compound	theory	remark	log₁₀ of the desorption rate coefficient in s⁻¹ at 200 °C	log₁₀ of the desorption rate coefficient in s⁻¹ at 300 °C	log₁₀ of the desorption rate coefficient in s⁻¹ at 400 °C
O2 adsorbed on NiSi(111) exposing both Ni and Si atoms	detailed balance with unit sticking on r2SCAN+rVV10//rev-vdW-DF2	the same calculation in rev-vdW-DF2 missed its lab check on binding energies	-16.7	-11.0	-6.9